{"formula": "gaseous Zr(SMe)4", "case": "name: tetrakis(methanethiolato)zirconium", "xc": "ωB97X-D3(BJ)", "distance from central Zr to ligand S [angstrom]": 2.404, "minimum S-Zr-S angle [°]": 108, "largest angle subtended at Zr by two S atoms [°]": 111}
{"formula": "amorphous 10:1:1 indium-gallium-zinc oxide", "case": "O atom (bonded to 3 In; 3.46 Å from the defect) at an O vacancy holding one H (charge +1; as H on metal; the missing O was bonded to 3 In and 1 Zn; nearest metals In at 2.1 Å, In at 2.2 Å, Zn at 2.4 Å, In at 2.8 Å and In at 3.4 Å)", "xc": "HSE06 on r2SCAN geometries", "remark": "such values missed their lab check; a learned potential made the glass; the sign means little, as η is near 1", "¹⁷O NMR quadrupolar coupling parameter C_Q [MHz]": -2.61}
{"formula": "am-InGaZnO₄", "case": "O atom (bonded to 4 In; 2.46 Å from the defect) at an O vacancy (charge 0; the missing O was bonded to 3 In and 1 Zn; nearest metals In at 1.3 Å, In at 2.1 Å, Zn at 2.2 Å, In at 2.9 Å and Ga at 3.0 Å)", "xc": "HSE06 on r2SCAN geometries", "remark": "such values missed their lab check; a learned potential made the glass", "¹⁷O NMR quadrupolar coupling parameter C_Q [MHz]": -2.09}
{"formula": "methylated a-SiO₂ (SiOCH model, 2.8 Si-CH₃/nm², 1.4 OH/nm²) after the reaction O-H* + WF₆ → O-WF₅* + HF", "case": "reaction WF5* + H2 → WHF4* + HF, 1.45 nm² supercell, gas pressure 10 Pa", "xc": "transition-state theory on optB88-vdW//r2SCAN+rVV10", "remark": "not checked against measurements; one patch of a glass that a learned potential made; the slab may have a lower form", "base-10 logarithm of the per-site net rate in s⁻¹ at 150 °C, assuming no competing reactions": -19.3, "base-10 logarithm of the per-site net rate in s⁻¹ at 250 °C, assuming no competing reactions": -15.2, "base-10 logarithm of the per-site net rate in s⁻¹ at 350 °C, assuming no competing reactions": -12.4, "base-10 logarithm of the per-site net rate in s⁻¹ at 450 °C, assuming no competing reactions": -10.4}
{"formula": "gas-phase dissociative ionization e⁻ + InMe2(NiPr2) → InMe(NiPr2)⁺ + CH3 + 2 e⁻", "xc": "PBE0-D3(BJ)//ωB97X-D3(BJ)", "remark": "not checked against measurements", "thermodynamic threshold (T = 0 K) [eV]": 8.11}
{"formula": "4H-SiC", "sg": "P63mc", "case": "O on C's site next to interstitial O, 4H polytype, charge 0, C1 but nearly Cs symmetry, atom: the other of the defect's two O, with 2 Si as neighbours", "xc": "r2SCAN", "bond angle θ(Si-O-Si) [°]": 164}
{"formula": "reaction SF₃(g) + e⁻ → SF₂(g) + F⁻(g)", "xc": "PBE0-D3(BJ)//ωB97X-D3(BJ)", "remark": "not checked against measurements", "thermodynamic threshold (T = 0 K) [eV]": -0.62}
{"formula": "single B-for-Cu substitution 3.5 Å under the terminating Al plane of θ-CuAl₂(001)", "xc": "BEEF-vdW on rescaled rev-vdW-DF2 geometries", "remark": "the same calculation in rev-vdW-DF2 missed its lab check on pure metals", "E_subst for B replacing Cu, with μ(B) = E(BH₃, gas) − (3/2)E(H₂, gas) and μ(Cu) = E(solid Cu) per atom [eV]": 0.56}